Simulation summary

Q: What does r²SCAN+U give for H3 Mn2 Mo2 Na1 O10 (space group C2/m)?
A: The mean Bader basin volume (Na) is 9.1 Å³, the mean Bader basin volume (Mn) is 9.9 Å³, the mean Bader basin volume (Mo) is 10.8 Å³, the mean Bader basin volume (O) is 15.9 Å³ and the mean Bader basin volume (H) is 1.5 Å³.

Task: estimate the r²SCAN+rVV10 result for rubidium lanthanum magnesium chloride (RbLaMgCl6) (space group P-31c).
Answer: mean Bader basin volume (Rb) 29.0 Å³, mean Bader basin volume (La) 21.0 Å³, mean Bader basin volume (Mg) 5.5 Å³ and mean Bader basin volume (Cl) 36.2 Å³

Task: estimate the r²SCAN+rVV10 result for As1 Br6 Cs1 Rb2 (space group P2_1/c).
Answer: mean Bader basin volume (Cs) 39.7 Å³, mean Bader basin volume (Rb) 29.4 Å³, mean Bader basin volume (As) 15.9 Å³ and mean Bader basin volume (Br) 41.9 Å³

Task: estimate the r²SCAN+U result for laihunite (Fe3Si2O8).
Answer: mean Bader basin volume (Fe) 8.6 Å³, mean Bader basin volume (Si) 2.8 Å³ and mean Bader basin volume (O) 13.9 Å³

Q: What does r2SCAN give for Y3CoGa3Si2 (space group P-62m)?
A: The mean Bader basin volume (Y) is 15.3 Å³, the mean Bader basin volume (Co) is 16.6 Å³, the mean Bader basin volume (Ga) is 18.3 Å³ and the mean Bader basin volume (Si) is 24.9 Å³.

Q: What does r2SCAN give for Ti3Ge (space group Pm-3m)?
A: The mean Bader basin volume (Ti) is 13.3 Å³ and the mean Bader basin volume (Ge) is 23.9 Å³.

Q: What does r²SCAN+rVV10 give for C11H9N3 (space group P-1)?
A: The mean Bader basin volume (C) is 9.5 Å³, the mean Bader basin volume (H) is 6.1 Å³ and the mean Bader basin volume (N) is 18.9 Å³.

Q: What does r²SCAN+rVV10 give for potassium cerium protactinium selenide (K3Ce2PaSe6) (space group C2/m)?
A: The mean Bader basin volume (K) is 21.5 Å³, the mean Bader basin volume (Ce) is 22.0 Å³, the mean Bader basin volume (Pa) is 22.6 Å³ and the mean Bader basin volume (Se) is 39.5 Å³.

Q: What does r2SCAN give for La6Ge2VS14 (space group P3)?
A: The mean Bader basin volume (La) is 20.8 Å³, the mean Bader basin volume (Ge) is 12.1 Å³, the mean Bader basin volume (V) is 11.4 Å³ and the mean Bader basin volume (S) is 27.4 Å³.

Q: What does r²SCAN+rVV10 give for NaAg2AuCl8 (space group P2/m)?
A: The mean Bader basin volume (Na) is 9.1 Å³, the mean Bader basin volume (Ag) is 17.5 Å³, the mean Bader basin volume (Au) is 18.4 Å³ and the mean Bader basin volume (Cl) is 29.9 Å³.

Q: What does r²SCAN+U give for Cl1 K1 Mo1 O5 P1 (space group P4/nmm)?
A: The mean Bader basin volume (K) is 22.4 Å³, the mean Bader basin volume (Mo) is 10.0 Å³, the mean Bader basin volume (P) is 2.7 Å³, the mean Bader basin volume (O) is 16.3 Å³ and the mean Bader basin volume (Cl) is 34.6 Å³.

Q: What does r2SCAN give for zirconium rhodium germanide (ZrRh6Ge4) (space group P-6m2)?
A: The mean Bader basin volume (Zr) is 14.8 Å³, the mean Bader basin volume (Rh) is 16.5 Å³ and the mean Bader basin volume (Ge) is 12.9 Å³.

Q: What does r²SCAN+U give for Fr2VOF4·H2O (space group C2/c)?
A: The mean Bader basin volume (Fr) is 38.6 Å³, the mean Bader basin volume (V) is 7.1 Å³, the mean Bader basin volume (O) is 17.0 Å³, the mean Bader basin volume (H) is 1.6 Å³ and the mean Bader basin volume (F) is 15.4 Å³.

Task: estimate the r2SCAN result for the Sc-Ni-Pt-Ga compound ScNiPt4Ga2 (space group P4/mmm).
Answer: mean Bader basin volume (Sc) 9.1 Å³, mean Bader basin volume (Ni) 10.6 Å³, mean Bader basin volume (Pt) 18.7 Å³ and mean Bader basin volume (Ga) 11.4 Å³

Q: What does r2SCAN give for Zn3(AsO4)2 (space group P21/c)?
A: The mean Bader basin volume (Zn) is 10.0 Å³, the mean Bader basin volume (As) is 7.8 Å³ and the mean Bader basin volume (O) is 15.4 Å³.

Task: estimate the r2SCAN result for iron boride (Fe5B3) (space group I4/mcm).
Answer: mean Bader basin volume (Fe) 9.4 Å³ and mean Bader basin volume (B) 8.3 Å³

Task: estimate the r²SCAN+rVV10 result for Ac1 Br2 F1 (space group R3m).
Answer: mean Bader basin volume (Ac) 22.7 Å³, mean Bader basin volume (Br) 39.1 Å³ and mean Bader basin volume (F) 12.9 Å³

Q: What does r2SCAN give for the Sr-Pt-Zn compound Sr3PtZn2 (space group Pnma)?
A: The mean Bader basin volume (Sr) is 24.1 Å³, the mean Bader basin volume (Pt) is 35.4 Å³ and the mean Bader basin volume (Zn) is 37.9 Å³.

Q: What does r2SCAN give for the Hf-Ti-Nb-Rh compound HfTiNbRh (space group P4mm)?
A: The mean Bader basin volume (Hf) is 15.0 Å³, the mean Bader basin volume (Ti) is 11.3 Å³, the mean Bader basin volume (Nb) is 21.1 Å³ and the mean Bader basin volume (Rh) is 21.6 Å³.

Task: estimate the r2SCAN result for zirconium tantalum boride (ZrTa3B4) (space group Pmm2).
Answer: mean Bader basin volume (Zr) 12.4 Å³, mean Bader basin volume (Ta) 13.8 Å³ and mean Bader basin volume (B) 10.1 Å³

Q: What does r²SCAN+rVV10 give for C12H14Cl2N2O2 (space group C2/c)?
A: The mean Bader basin volume (C) is 9.2 Å³, the mean Bader basin volume (H) is 5.6 Å³, the mean Bader basin volume (O) is 16.8 Å³, the mean Bader basin volume (N) is 13.7 Å³ and the mean Bader basin volume (Cl) is 29.8 Å³.

Task: estimate the r²SCAN+rVV10 result for As1 Se2 (space group P2_1).
Answer: mean Bader basin volume (As) 20.6 Å³ and mean Bader basin volume (Se) 28.1 Å³

Task: estimate the r2SCAN result for copper iron tin sulfide (Cu6FeSnS8) (space group F-43m).
Answer: mean Bader basin volume (Cu) 13.1 Å³, mean Bader basin volume (Fe) 12.1 Å³, mean Bader basin volume (Sn) 17.7 Å³ and mean Bader basin volume (S) 23.3 Å³

Q: What does r²SCAN+rVV10 give for cesium thallium silver telluride (CsTlAgTe2) (space group C2/m)?
A: The mean Bader basin volume (Cs) is 40.8 Å³, the mean Bader basin volume (Tl) is 31.2 Å³, the mean Bader basin volume (Ag) is 24.8 Å³ and the mean Bader basin volume (Te) is 45.1 Å³.

Task: estimate the r²SCAN+rVV10 result for calcium cadmium bromide (CaCd3Br8) (space group R-3m).
Answer: mean Bader basin volume (Ca) 13.4 Å³, mean Bader basin volume (Cd) 17.0 Å³ and mean Bader basin volume (Br) 36.1 Å³

Task: estimate the r²SCAN+U result for I1 Li3 Ni3 O8 (space group R-3m).
Answer: mean Bader basin volume (Li) 3.1 Å³, mean Bader basin volume (Ni) 9.2 Å³, mean Bader basin volume (I) 8.2 Å³ and mean Bader basin volume (O) 13.3 Å³

Q: What does r²SCAN+U give for LiCrSi2O6 (space group C2/c)?
A: The mean Bader basin volume (Li) is 3.4 Å³, the mean Bader basin volume (Cr) is 7.7 Å³, the mean Bader basin volume (Si) is 2.7 Å³ and the mean Bader basin volume (O) is 14.3 Å³.

Task: estimate the r2SCAN result for the Mg-Rh-Cu compound Mg3Rh2Cu (space group Cmmm).
Answer: mean Bader basin volume (Mg) 5.3 Å³, mean Bader basin volume (Rh) 26.3 Å³ and mean Bader basin volume (Cu) 20.2 Å³

Task: estimate the r2SCAN result for Cu2ZrTeSeS (space group C2/m).
Answer: mean Bader basin volume (Cu) 14.3 Å³, mean Bader basin volume (Zr) 13.7 Å³, mean Bader basin volume (Te) 32.2 Å³, mean Bader basin volume (Se) 28.6 Å³ and mean Bader basin volume (S) 24.2 Å³

Task: estimate the r2SCAN result for terbium rhodium silicide (TbRhSi3) (space group I4mm).
Answer: mean Bader basin volume (Tb) 16.5 Å³, mean Bader basin volume (Rh) 21.5 Å³ and mean Bader basin volume (Si) 15.5 Å³

Task: estimate the r2SCAN result for Ge2 Pd3 Sc3 Si1 (space group P-62m).
Answer: mean Bader basin volume (Sc) 11.0 Å³, mean Bader basin volume (Pd) 20.0 Å³, mean Bader basin volume (Ge) 21.4 Å³ and mean Bader basin volume (Si) 15.3 Å³

Task: estimate the r²SCAN+rVV10 result for lanthanum zinc selenide (La5ZnSe4) (space group I4/mmm).
Answer: mean Bader basin volume (La) 24.2 Å³, mean Bader basin volume (Zn) 32.4 Å³ and mean Bader basin volume (Se) 32.9 Å³